crystal  symmetry  case  theory  volume [Å³/atom]
GeO4Sn  P2_1/c  +0.75% (100) biaxial strain  rigid-ion Morse (force field)  10.7